Task: estimate the HSEsol result for tetragonal intermetallic V4MoPt5 (No. 123).
Answer: D(E) averaged from about 0.2 eV below to about 0.2 eV above EF 0.474 states/eV per atom